Simulation summary

Crystal  Theory  d_min (film–substrate) [Å]  Interface dipole potential [eV]
hexagonal LaGa2 (10-12) on top of tetragonal BaO2 (001)  r2SCAN+rVV10  1.92  0.32